Simulation summary

Compound, Symmetry, Case, Method, Remark, Result
osmium, No. 194, "stretched along [2-1-10], otherwise unconstrained", r2SCAN, -, energy relative to the unstrained structure at 1% tensile strain 2.9 meV/atom; energy relative to the unstrained structure at 2.5% tensile strain 17.1 meV/atom; energy relative to the unstrained structure at 5% tensile strain 62.2 meV/atom; energy relative to the unstrained structure at 7.5% tensile strain 127.3 meV/atom; energy relative to the unstrained structure at 10% tensile strain 205.2 meV/atom; energy relative to the unstrained structure at 12.5% tensile strain 288.4 meV/atom
ferroelectric orthorhombic hafnium oxide, -, "C-for-O substitution, charge -2, at a 4-fold site of O, C1 symmetry, atom: the defect's C, with 4 Hf as neighbours", r2SCAN, -, on-site IFC along the stiffest principal axis (rest of the lattice fixed) 29.6 eV/Å²; second-largest eigenvalue of the single-atom Hessian (all other atoms frozen) 22.4 eV/Å²; on-site force constant along the softest direction (all other atoms fixed) 19.8 eV/Å²
monoclinic zirconia, -, "N interstitial, spin magnetic moments of 0 and 1 μB in charge states +1 and 0, respectively, metastable in charge state +1", HSE06, "a lower electronic state was found; one charge is never the lowest (negative U); the carrier changes its orbital on the way; one vibration describes it poorly; from an extrapolated curve; such barriers missed their lab check, and real ones can be far lower", "electron capture barrier Eb (classical, CCD, initial charge state q = +1) 0.36 eV"
wurtzite AlN with 8.33% Li and 8.33% V on the cation sublattice, -, "0 GPa, one Al40Li4V4N48 quasirandom supercell, spatially uniform +P to −P switching through P6_3/mmc", r2SCAN, "not checked against measurements; a structure has almost no gap, so the k-mesh may be too coarse", polarisation switching barrier 92.4 meV per formula unit; E_reversed − E_initial (dopants fixed in place) -7.1 meV per formula unit
excess Ca atom in non-crystalline Al3O3N, -, average of the lowest-energy sites of the cells, r2SCAN, "not checked against measurements; a learned potential made the glass; a charge between them is left out, as it didn't stay on the guest", (2+/0) charge transition level above the VBM 2.79 eV
"Ge(111), with one H on each top Ge atom", -, "etch step (*Ge)SiBr3 → *GeBr + SiBr2(g) (SiBr2 leaving), 1.25 nm² cell", transition-state theory on HSE06-D3(BJ)//r2SCAN+rVV10 with a ωB97M-V cluster correction, r2SCAN+rVV10 missed its lab check on barriers; the products lie above the transition state; the saddle may be that of another motion; this method's largest rise lies between other states, "log10 rate constant for passage through the transition state (s⁻¹, T = 25 °C) -13.9; log10 rate constant for passage through the transition state (s⁻¹, T = 250 °C) -2.1; log10 rate constant for passage through the transition state (s⁻¹, T = 600 °C) 4.1"
Br-passivated 2×1 Si(100) surface with each dimer atom capped by a single Br, -, "one impact of a neutral 25 eV Ne atom, normal incidence, aimed 0.1 Å from the highest Si atom, on a line passing 0.77 Å from an Br 2.1 Å above the top and 0.10 Å from an Si at the top, slab at 0 K, depths below the host's highest atom, negative above it", r2SCAN molecular dynamics, "one trajectory, not a mean", lattice kinetic energy of the slab at time 112.1 fs 7.04 eV; lattice kinetic energy of the slab at time 490.1 fs 3.86 eV
hafnium nitride, No. 225, "stretched along [110], otherwise unconstrained", r2SCAN, -, ρv² of the slowest elastic wave at 15% elongation 60.0 GPa
amorphous 1:3:6 indium-gallium-zinc oxide, -, "O atom (bonded to 4 Zn; 2.66 Å from the defect) at interstitial H (charge -1; as H on metal; nearest metals Zn at 1.7 Å, Ga at 1.7 Å, Zn at 2.5 Å, Zn at 2.9 Å and Zn at 3.1 Å)", r2SCAN, "not checked against measurements; a learned potential made the glass; usually not the lowest form at this charge; without the cell's charged background, about 0.2 eV higher per unit of positive charge; with the core hole its sign may differ", initial-state O 1s core-level binding energy shift relative to the O average in the defect-free film -0.12 eV; initial-state oxygen 1s core-electron binding energy minus that of the same atom without the defect -0.12 eV
initial complex of ReCl5 with SiH2Cl2 on the gas-phase ligand-exchange pathway to ReHCl4 + SiHCl3, -, multiplicity = 3, ωB97X-D3(BJ), -, r_Re–Cl (bond cleaved in the reaction) 2.30 Å; rhenium-chlorine bond order from Mayer analysis for the bond that the reaction breaks 1.00; r_Si–H (bond cleaved in the reaction) 1.47 Å; silicon-hydrogen bond order from Mayer analysis for the bond that the reaction breaks 0.93; d(Re–H) for the bond formed by the reaction 3.49 Å; Mayer bond order of the Re–H bond formed in the reaction 0.00
bare Pt(111), -, "reaction O2 → O* + O* (dissociative adsorption), 1.07 nm² cell", RPBE//r2SCAN+rVV10, r2SCAN+rVV10 missed its lab check on barriers; its electronic state is in doubt, "activation barrier relative to the adsorbed state 0.38 eV; ΔE‡ measured from the infinitely separated reactants 0.50 eV; Ea,rev 0.48 eV; effective energy barrier (largest climb from any state to any later state on the path) 0.50 eV"
interstitial Cl in a non-crystalline In-Ga-Zn mixed oxide (In:Ga:Zn = 2:3:1 by moles of metal), -, -, r2SCAN, a learned potential made the glass; not checked against measurements; a lower hop is often missed; one hop doesn't show how mobile it is, "standard deviation across sites of the lowest single-hop activation energy of Cl, charge -1 0.60 eV"
rs-GaN with 8.33 cation% Be and 8.33 cation% Hf, -, "zero external stress, random alloy modelled by one Ga40Be4Hf4N48 SQS", HSE06 on r2SCAN+rVV10 geometries, not checked against measurements, "valence-band maximum relative to that of the wurtzite phase, aligned at the anions 0.05 eV; conduction band edge position relative to the wurtzite conduction band edge, aligned at the anions -0.66 eV"
α-alumina, -, "complex of a C-for-O substitution and an Y-for-Al substitution, charge +1, spin 1/2, about C1 symmetry, nucleus: Al with 6 O at 1.84 to 1.97 Å, 2.88 Å from the atom with the most spin", HSE06, "a lower, rearranged state exists; the isotropic part lacks core polarization", isotropic ²⁷Al HFCC 18.9 MHz; b(²⁷Al) = (A∥ − A_iso)/2 1.76 MHz
tungsten, No. 223, "substitutional Y atom, most stable of the symmetry-inequivalent sites", optB86b-vdW on r2SCAN geometries, not checked against measurements, Y defect formation energy (reference: elemental bulk Y) 2.21 eV
clean aluminum (111) surface, -, "ordered monolayer of the alcohol C18H38O (R-OH → RO* + ½ H2, R = octadecyl), areal density 4.15 nm⁻², 2-molecule supercell", rev-vdW-DF2, this kind of calculation missed its lab check; such tilts were far too large, mean tilt angle θ of the tails relative to the surface normal 42.5 deg
amorphous InGaO_x (In/Ga = 1/5), -, "O atom (bonded to 1 In and 2 Ga; 3.42 Å from the defect) at an O vacancy with one H 3.0 Å away (charge -1; as H on metal; the missing O was bonded to 3 Ga; the metals nearest to the vacant site are Ga at 1.4 Å, Ga at 1.7 Å, Ga at 2.2 Å, Ga at 3.5 Å and Ga at 3.5 Å)", r2SCAN, "not checked against measurements; a learned potential made the glass; metals trap two of the electrons, and in HSE06 such forms are almost never as stable as charge +1; includes a lasting rearrangement of the glass; without the cell's charged background, about 0.2 eV higher per unit of positive charge; with the core hole its sign may differ", initial-state O 1s core-level binding energy shift relative to the O average in the defect-free film 0.33 eV; initial-state oxygen 1s core-electron binding energy minus that of the same atom without the defect 0.38 eV
polar orthorhombic (Pca21) Hf0.5Zr0.5O2 with Tb on 12.5% of the cation sites and compensating vacancies on 3.12% of the O sites, -, "stress-free, one quasi-random Hf14Zr14Tb4O62 cell, uniform polarization reversal with oxygen crossing the cation planes, through Pbcm", r2SCAN+rVV10, -, average relative displacement of anions and cations on polarization reversal 0.771 Å; anion effective charge Z_eff averaged over its displacement -2.01 e
first transition state in the aqueous cleavage of the Si-C bond of Si(OH)F2-CH3 (a cluster model of a low-k organosilicate) by OH⁻ with N(CH3)4⁺, -, "3 further explicit waters, etchant at 1 mol/L, its parts already together, associative path; at this point: Si-O forms and 2 H transfers", ωB97M-V/SMD//B3LYP-D4, -, Si-C WBO (bond to leaving group) 0.80; IAO-derived charge of the silicon center 1.87 e; charge of the departing C atom in the intrinsic atomic orbital basis -0.93 e; Wiberg bond index of the forming Si–O bond 0.26
Sc in place of one Ni atom 1.4 Å below the Al-terminated NiAl(100) surface, -, -, r2SCAN+rVV10 on rescaled rev-vdW-DF2 geometries, "the same calculation in rev-vdW-DF2 missed its lab check on pure metals; metastable, as a structure with a displaced host atom lies lower", segregation energy relative to the equivalent site 4.3 Å below the surface (negative if this site is favored) -0.84 eV
unmodified TiN (100) surface, -, "ordered monolayer of the phosphonic acid C12H24F3O3P (R-PO(OH)2 → RPO3H* + ½ H2, R = 12,12,12-trifluorododecyl)", rev-vdW-DF2, "not checked against measurements; a small difference, which magnifies errors", differential reaction energy per molecule from 3.20 to 3.74 molecules/nm² (negative = favorable) -3.9 eV; differential reaction energy per molecule from 3.74 to 4.48 molecules/nm² (negative = favorable) -4.3 eV
zinc blende AlN with In on 12.5% of the cation sites and Gd on 12.5% of the cation sites, -, "stress-free, one quasi-random Al36In6Gd6N48 cell", HSE06 on r2SCAN+rVV10 geometries, not checked against measurements, E − Ewz 58.7 meV per formula unit
C, Fd-3m, "Cr on C's site, charge 0, spin 1, about Td symmetry, nucleus: C with 4 C at 1.52 to 1.55 Å, 3.92 Å from the atom with the most spin, mean of 12 alike", r2SCAN on HSE06 geometries, in a test radical the isotropic part was over 25% off the all-electron value, "A_iso(¹³C) -0.34 MHz; dipolar part of the ¹³C hyperfine interaction, (A∥ − A_iso)/2 0.27 MHz"
am-In2O3, -, "In atom (neighbours O at 2.08, 2.19, 2.20, 2.24 and 2.29 Å; H at 1.90 Å; nearest metal In at 3.18 Å; 1.9 Å from the defect) at interstitial H (charge -1; as H on metal; nearest metals In at 1.9 Å, In at 2.0 Å, In at 2.9 Å, In at 3.3 Å and In at 3.4 Å)", r2SCAN, "such values missed their lab check, which had only other elements; a learned potential made the glass; the structure isn't a minimum in HSE06; usually not the lowest form at this charge", ¹¹⁵In nuclear quadrupole coupling constant (C_Q) -218 MHz; electric field gradient asymmetry parameter 0.55
titanium silicon carbide, No. 194, "Cr-for-Ti substitution, most stable of the symmetry-inequivalent sites", optB86b-vdW on r2SCAN geometries, -, atomic magnetic moment of chromium 0.28 μB
amorphous In-Zn oxide (In:Zn = 5:1), -, "O atom (neighbours In at 2.03 Å (which has 5 O), In at 2.06 Å (5 O), In at 2.12 Å (5 O)), defect-free, quenched sample 5, 1 eV broadening, energy scale calibrated to ZnO's measured peak", LAK with a full core hole on r2SCAN geometries, not checked against measurements; a learned potential made the glass, "O K-edge XANES peak height (absolute cross section, peak 1 of 2) 1.04 Mb; O K-edge absorption cross section at the 2nd of 2 peaks 0.72 Mb"
Si dangling bond (backed by two Si and one O) with B in place of the Si near the interface of HfO2/SiO2 on Si(001), -, 0.5 Å into the silicon from its lower (001) interface with SiO2 (interface 4), HSE06, one site in one model; shallow levels aren't counted, thermodynamically stable charge state across the entire band gap of Si 0.00 e
third intermediate in the aqueous cleavage of the Si-O bond of Si(NH2)(OH)2-OSiH3 (a cluster model of silicon oxynitride) by H3PO4 with H3O⁺, -, "3 further explicit waters, etchant at 1 mol/L, its parts already together, associative path; at this point: adduct", ωB97M-V/SMD//B3LYP-D4, -, Si-O WBO (bond to leaving group) 0.62; IAO-derived charge of the silicon center 1.81 e; charge of the departing O atom in the intrinsic atomic orbital basis -1.03 e
β-Si3N4, P63/m, "Hf on Si's site next to a vacancy of N, on the N site with 3 Si neighbours at a mean 1.73 Å, net spin 1 μB at charge 0 and 0 μB at charge -1", r2SCAN, -, ΔQ (0/-1) 1.59 amu^½ Å; maximum displacement of any atom between the q = 0 and q = -1 geometries 0.11 Å
cubic gallium arsenide, -, "complex of a B-for-Ga substitution and a vacant As site, charge +3, C3v symmetry, local vibrational mode: the 2nd highest of 2", r2SCAN, -, "harmonic frequency 378 cm⁻¹; ω_harm (64-site cell, 1 k-point) 379 cm⁻¹; mode wavenumber in the harmonic approximation (defect B as B-10 rather than B-11) 395 cm⁻¹"
substitutional N on an O site with added H near the amorphous Al2O3/amorphous InGaZnO4 interface, -, "a-InGaZnO4 side of interface 1, d = 6.5 Å", HSE06, one site in one model; the passivant doesn't stay bonded at the defect; its depth differs with its charge; this method missed its lab check, "Fermi contact coupling of 14N at the atom carrying the most spin, charge state +5 43.4 MHz"
"supported Mn_6 cluster on bare WC(0001), W-terminated", -, "best structure from the search, no reaction with the substrate", RPBE, "the same calculation in r2SCAN+rVV10 missed its lab check; a larger cell may hold a lower, longer shape", "Eb/n relative to isolated adatoms (positive = attractive) 0.40 eV; binding energy of one atom to the rest of the adsorbed cluster, relative to an isolated adatom (positive if bound) 0.57 eV; binding energy per atom relative to free atoms (positive = bound) 2.97 eV; splitting energy into 4-atom + 2-atom adsorbed clusters 1.03 eV; splitting energy into 3-atom + 3-atom adsorbed clusters 0.51 eV"